Calculated properties

O vacancy with Mg in place of Hf beside it near the interface of monoclinic HfO2(001) on amorphous SiO2, interface 1, 0.2 Å deep in the monoclinic HfO₂ by HSE06 hybrid DFT (remark: one site in one model; a metastable level; a nearby site is lower; a lower state of another sort isn't counted; this method missed its lab check) → height of the +1/0 charge-state transition level above the valence band maximum of monoclinic HfO₂ 0.80 eV, height of the 0/-1 charge-state transition level above the valence band maximum of monoclinic HfO₂ 4.24 eV